{"formula": "TaMo2MnRu2", "sg": "I4/mmm", "xc": "HSE", "electronic density of states near the Fermi level (within about 0.4 eV) [states/eV per atom]": 0.588}
{"formula": "(0 1 0) PtSbSe surface", "sg": "Pmn21", "case": "10.3-Å-thick slab", "xc": "MACE-MPA-0 (machine-learned potential)", "specific surface energy [J/m²]": 1.13}
{"formula": "Pd2SeS3", "sg": "Pc", "case": "sheet, 1 layer", "xc": "HISS", "EA [eV]": 4.15}
{"formula": "ScGa2AlN4", "sg": "Ama2", "xc": "r²SCAN", "lowest photon energy hν with α ≥ 10 μm⁻¹ [eV]": 4.282, "power reflection coefficient at 589 nm [%]": 17.52, "refractive index n (λ = 589 nm)": 2.440, "optical extinction coefficient at a wavelength of 589 nm": 0.000, "refractive index n (λ = 193 nm)": 2.623, "optical extinction coefficient at a wavelength of 193 nm": 1.850}
{"formula": "TaTi3Ru4Ni4Pt4", "sg": "Immm", "xc": "r²SCAN", "V/N [Å³ per atom]": 13.7}
{"formula": "YIrAl4Si2", "sg": "P4/mmm", "case": "Ge substituting for Al, 1 in 16", "xc": "GGA-PBEsol", "electronic density of states near the Fermi level (within about 0.4 eV) [states/eV per atom]": 0.318}
{"formula": "RbAgS3", "sg": "C2/c", "xc": "HSE", "V/N [Å³ per atom]": 29.6}
{"formula": "(1 0 0) Ba2MgBi2 surface", "sg": "Cmc21", "case": "5.0-Å-thick slab", "xc": "MS-PBEl", "ionization energy [eV]": 2.61}